C₄H₄N₂O₃ in P2₁/c, #14 / r²SCAN+rVV10 / electrons per atom (filled shells, C 2p): 2.2 / band centre from the valence band top (filled shells, C 2p): -5.82 eV / electrons per atom (filled shells, H 1s): 0.6 / band centre from the valence band top (filled shells, H 1s): -6.17 eV / electrons per atom (filled shells, O 2p): 4.6 / band centre from the valence band top (filled shells, O 2p): -2.91 eV
Ag-In-Ga compound Ag₃InGa₃ in P6₃/mmc, #194 / r²SCAN / electrons per atom (filled shells, Ag 4d): 9.8 / band centre from the Fermi level (filled shells, Ag 4d): -5.20 eV / electrons per atom (filled shells, In 5s): 1.5 / band centre from the Fermi level (filled shells, In 5s): -5.23 eV / electrons per atom (filled shells, In 5p): 2.1 / band centre from the Fermi level (filled shells, In 5p): -3.00 eV
Cs2CdZrS4 in Fddd / r²SCAN+rVV10 / electrons per atom (filled shells, Cs 5p): 6.0 / band centre from the valence band top (filled shells, Cs 5p): -7.30 eV / electrons per atom (filled shells, Cd 4d): 10 / band centre from the valence band top (filled shells, Cd 4d): -7.39 eV / electrons per atom (filled shells, Zr 4d): 2.9 / electrons per atom (filled shells, S 3p): 4.9
manganese(III) arsenate in Cmmm, #65 / r²SCAN+U / electrons per atom (filled shells, Mn 3d): 4.9 / band centre from the valence band top (filled shells, Mn 3d): -3.31 eV / electrons per atom (filled shells, As 4s): 0.7 / band centre from the valence band top (filled shells, As 4s): -10.40 eV / electrons per atom (filled shells, As 4p): 1.2 / band centre from the valence band top (filled shells, As 4p): -6.24 eV
La-Ni-Pd compound La₄NiPd₃ in Pmm2, #25 / r²SCAN / electrons per atom (filled shells, La 5d): 2.1 / band centre from the Fermi level (filled shells, La 5d): -2.09 eV / electrons per atom (filled shells, La 4f): 0.2 / band centre from the Fermi level (filled shells, La 4f): -2.05 eV / electrons per atom (filled shells, Ni 3d): 8.9 / band centre from the Fermi level (filled shells, Ni 3d): -1.68 eV
barium magnesium germanide (BaMgGe₂) in Pnma, #62 / r²SCAN / electrons per atom (filled shells, Ba 5p): 6.0 / band centre from the Fermi level (filled shells, Ba 5p): -14.00 eV / electrons per atom (filled shells, Ge 4s): 1.6 / band centre from the Fermi level (filled shells, Ge 4s): -8.78 eV / electrons per atom (filled shells, Ge 4p): 3.6 / band centre from the Fermi level (filled shells, Ge 4p): -2.84 eV
SrLaS₂F in P4/nmm, #129 / r²SCAN / electrons per atom (filled shells, F 2p): 5.8 / band centre from the valence band top (filled shells, F 2p): -3.69 eV
B1 yttrium mononitride / r²SCAN / electrons per atom (filled shells, Y 4d): 1.4 / band centre from the valence band top (filled shells, Y 4d): -1.95 eV / electrons per atom (filled shells, N 2p): 4.2 / band centre from the valence band top (filled shells, N 2p): -1.77 eV
Ta-Pd-Sn compound TaPd₉Sn₂ in P4/mmm, #123 / r²SCAN / electrons per atom (filled shells, Sn 5p): 2.5 / band centre from the Fermi level (filled shells, Sn 5p): -4.53 eV
Eu-Cu-Bi compound EuCuBi in P6₃/mmc, #194 / r²SCAN+rVV10 / electrons per atom (filled shells, Eu 5d): 1.6 / electrons per atom (filled shells, Eu 4f): 6.9 / band centre from the Fermi level (filled shells, Eu 4f): -0.38 eV / electrons per atom (filled shells, Cu 3d): 9.8 / band centre from the Fermi level (filled shells, Cu 3d): -3.27 eV / electrons per atom (filled shells, Bi 6s): 1.6
YScRh2 in Fm-3m / r²SCAN / electrons per atom (filled shells, Y 4d): 2.1 / band centre from the Fermi level (filled shells, Y 4d): -2.82 eV / electrons per atom (filled shells, Sc 3d): 1.7 / band centre from the Fermi level (filled shells, Sc 3d): -2.48 eV / electrons per atom (filled shells, Rh 4d): 8.4 / band centre from the Fermi level (filled shells, Rh 4d): -2.71 eV
sodium copper tantalum selenide (NaCu₂TaSe₄) in P4̄2m, #111 / r²SCAN+rVV10 / electrons per atom (filled shells, Cu 3d): 9.7 / band centre from the valence band top (filled shells, Cu 3d): -2.12 eV / electrons per atom (filled shells, Ta 5d): 3.9 / electrons per atom (filled shells, Se 4p): 4.6 / band centre from the valence band top (filled shells, Se 4p): -2.89 eV